Pt4Se7Te [Cm] by r²SCAN+rVV10 (remark: doubtful: it relaxed to a cell whose proportions differ from the given one's by over 8%) => volume 21.6 Å³ per atom
Mg₆CdO₇ [R-3m], point defect Cl_{O} (site 1 of 4), 14.3% Cl by r²SCAN => cell parameter a 3.155 angstrom, length of lattice vector c 59.39 angstrom, mean dopant–neighbour distance over the 6 closest atoms 2.816 angstrom, atomic volume change ΔΩ/Ω_0 24.07 %
CoCu [P6₃/mmc] by PBEsol (remark: without LO-TO splitting) => highest Γ-point phonon frequency 284 1/cm
In₃ScAl₂N₆ [P31m], point defect Hg_{In}, 1 in 9 by HSE06+D3(BJ) => calculated largest energy gap near the Fermi level 1.236 eV, calculated energy separation between the highest filled and lowest empty states 0.217 eV, net spin magnetization integrated over the cell 1 Bohr magnetons, maximum site-projected spin moment 0.278 Bohr magnetons
LiCuAgTeS₃I [P1] by SevenNet-0 (machine-learned potential) => volume 24.9 Å³ per atom
SnPbO₂ [P4/nmm] by r²SCAN => calculated E_gap 0.83 eV
majindeite (Mg₂Mo₃O₈), neutral point defect V_{O} (next to 2 Mg and 2 Mo), 26-atom cell, from the pure elements by PBEsol => defect formation enthalpy ΔH_f 5.65 eV
GeSb₂Te₄ [R3m], 2D sheet, 1 layer by LDA => cleavage energy 0.42 J/m^2
In₂SbAsSeTe₅ [Pm] by PBE+D3(BJ) => mean bond length at the In site for 6-fold coordination 2.981 angstrom
3R-MoSe₂, 2D sheet, 2 layers by PBE+D3(BJ) => cleavage energy 0.57 J/m^2
Pb₃SSeTe [P3m1] by r²SCAN (remark: doubtful) => hole effective mass m_h* harmonically averaged over directions 0.149 m_0
Nb₆SnPb [Pm-3] by PBEsol (remark: doubtful) => density of states within about 0.4 eV of the Fermi energy 1.024 states/eV per atom